r²SCAN+rVV10 run on Mg2PbI6 [#12] finished: density = 5.017 g/cm³, mean distance to the nearest neighbour = 2.962 Å, lattice constant a = 18.45 Å, lattice constant b = 4.259 Å, lattice constant c = 8.759 Å, β of the conventional cell = 102.0 °
r2SCAN run on Hf3Ru6InGa2 [Immm] finished: density = 12.37 g/cm³, mean distance to the nearest neighbour = 2.691 Å, lattice constant a = 4.452 Å, lattice constant b = 6.304 Å, lattice constant c = 13.36 Å, mean distance from In to its 8 nearest neighbours = 2.772 Å